Simulation summary

am-InGaZnO4, O atom (bonded to 1 In, 2 Ga and 1 Zn; 2.55 Å from the defect) at an O vacancy holding one H (charge -1; as H on metal; the missing O was bonded to 2 Ga and 1 Zn; nearest metals Ga at 1.6 Å, Zn at 1.6 Å, Ga at 1.9 Å, Zn at 3.6 Å and Ga at 3.8 Å) / DFT (r2SCAN) (remark: such values missed their lab check; a learned potential made the glass; metals trap two of the electrons, and in HSE06 such forms are almost never as stable as charge +1; includes a lasting rearrangement of the glass) / ¹⁷O quadrupole coupling constant (C_Q) 5.00 MHz / quadrupolar asymmetry parameter ηQ 0.68
In-Zn-O in the amorphous phase (In:Zn at. ratio 1:1), O atom (neighbours In at 2.03 Å (which has 5 O), In at 2.07 Å (6 O), In at 2.14 Å (6 O); 3.11 Å from the defect) at an O vacancy holding one H (charge +1; as H on metal; the missing O was bonded to 3 In and 1 Zn; nearest metals In at 2.0 Å, In at 2.3 Å, In at 2.5 Å, Zn at 2.6 Å and Zn at 2.6 Å) / LAK on r2SCAN geometries (remark: such values missed their lab check; a learned potential made the glass) / ¹⁷O quadrupole coupling constant (C_Q) 4.88 MHz / quadrupolar asymmetry parameter ηQ 0.59
a-In–Ga–Zn–O with cation ratio In:Ga:Zn = 2:1:1, O atom (bonded to 3 In and 1 Zn at 1.96 to 2.25 Å), defect-free, quenched sample 1 / HSE06 on r2SCAN geometries (remark: such values missed their lab check; a learned potential made the glass) / ¹⁷O quadrupole coupling constant (C_Q) 2.53 MHz
a-In–Ga–Zn–O with cation ratio In:Ga:Zn = 1:4:1, O atom (bonded to 3 Ga; 2.97 Å from the defect) at interstitial H (charge +1; as a hydroxyl; nearest metals Ga at 2.4 Å, Ga at 2.6 Å, In at 2.6 Å, Ga at 2.8 Å and Ga at 2.9 Å) / HSE06 on r2SCAN geometries (remark: such values missed their lab check; a learned potential made the glass; includes a lasting rearrangement of the glass) / ¹⁷O quadrupole coupling constant (C_Q) 4.90 MHz
a-In–Ga–Zn–O with cation ratio In:Ga:Zn = 2:3:1, O atom (bonded to 1 In and 2 Ga; 2.79 Å from the defect) at an O vacancy holding one H (charge +1; as H on metal; the missing O was bonded to 2 In and 1 Ga; nearest metals Ga at 1.7 Å, In at 2.1 Å, In at 3.3 Å, In at 3.5 Å and Ga at 3.6 Å) / LAK on r2SCAN geometries (remark: such values missed their lab check; a learned potential made the glass) / ¹⁷O quadrupole coupling constant (C_Q) 4.94 MHz
amorphous In-Ga-Zn oxide (In:Ga:Zn = 1:1:2), O atom (bonded to 2 In, 1 Ga and 1 Zn; to 2 In and 1 Ga without the defect; 2.70 Å from the defect) at an O vacancy holding two H (charge 0; as two H on metals; the missing O was bonded to 1 In and 3 Zn; nearest metals Zn at 1.8 Å, In at 2.1 Å, Zn at 2.1 Å, Zn at 2.6 Å and Zn at 3.5 Å) / DFT (r2SCAN) (remark: such values missed their lab check; a learned potential made the glass) / ¹⁷O quadrupole coupling constant (C_Q) 4.74 MHz / quadrupolar asymmetry parameter ηQ 0.61
amorphous In-Ga-Zn oxide (In:Ga:Zn = 2:1:3), O atom (bonded to 4 In; 2.73 Å from the defect) at an O vacancy holding two H (charge +2; as one H on metal and a hydroxyl; the missing O was bonded to 1 In and 2 Zn; nearest metals Zn at 1.9 Å, In at 2.2 Å, Zn at 2.4 Å, In at 3.1 Å and Zn at 3.6 Å) / HSE06 on r2SCAN geometries (remark: such values missed their lab check; a learned potential made the glass) / ¹⁷O quadrupole coupling constant (C_Q) -2.68 MHz
amorphous In-Ga-Zn oxide (In:Ga:Zn = 1:3:2), O atom (of a hydroxyl; neighbours Zn at 1.94 Å (which has 4 O), Zn at 1.98 Å (4 O), Zn at 2.16 Å (4 O); H at 0.998 Å; 1.0 Å from the defect) at interstitial H (charge +1; as a hydroxyl; nearest metals Zn at 2.2 Å, Zn at 2.4 Å, Ga at 2.4 Å, Zn at 2.5 Å and Zn at 2.5 Å) / LAK on r2SCAN geometries (remark: such values missed their lab check; a learned potential made the glass; the sign means little, as η is near 1) / ¹⁷O quadrupole coupling constant (C_Q) -4.13 MHz / quadrupolar asymmetry parameter ηQ 0.82
a-In–Ga–Zn–O with cation ratio In:Ga:Zn = 3:2:1, O atom (bonded to 2 In and 1 Ga; 2.14 Å from the defect) at an O vacancy (charge 0; the missing O was bonded to 3 In and 1 Ga; nearest metals Ga at 1.4 Å, In at 1.8 Å, In at 2.3 Å, In at 2.9 Å and Ga at 3.7 Å) / HSE06 on r2SCAN geometries (remark: such values missed their lab check; a learned potential made the glass; the structure isn't a minimum in HSE06) / ¹⁷O quadrupole coupling constant (C_Q) 6.06 MHz
In-Ga-O in the amorphous phase (In:Ga at. ratio 1:2), O atom (bonded to 2 In and 1 Ga at 2.01 to 2.11 Å), defect-free, quenched sample 1 / LAK on r2SCAN geometries (remark: such values missed their lab check; a learned potential made the glass) / ¹⁷O quadrupole coupling constant (C_Q) 4.86 MHz
In-Zn-O in the amorphous phase (In:Zn at. ratio 1:5), O atom (neighbours Zn at 1.99 Å (which has 4 O), In at 2.05 Å (5 O), In at 2.12 Å (5 O); 3.88 Å from the defect) at an O vacancy holding two H (charge 0; as two H on metals; the missing O was bonded to 1 In and 3 Zn; nearest metals Zn at 2.0 Å, Zn at 2.1 Å, In at 2.4 Å, Zn at 2.6 Å and Zn at 2.6 Å) / DFT (r2SCAN) (remark: such values missed their lab check; a learned potential made the glass; the sign means little, as η is near 1) / ¹⁷O quadrupole coupling constant (C_Q) -4.53 MHz / quadrupolar asymmetry parameter ηQ 0.96
a-In–Ga–Zn–O with cation ratio In:Ga:Zn = 10:1:1, O atom (bonded to 3 In at 2.19 to 2.25 Å), defect-free, quenched sample 4 / HSE06 on r2SCAN geometries (remark: such values missed their lab check; a learned potential made the glass) / ¹⁷O quadrupole coupling constant (C_Q) 4.88 MHz